At the r2SCAN meta-GGA level, trigonal BaSrAg₂P₂ (P-3m1) (remark: doubtful) shows an average electron effective mass of 1.01 m₀.
At the r²SCAN+rVV10 level, K2ScSbTe3S (Pm) (remark: doubtful) shows an average electron effective mass of 0.36 m₀.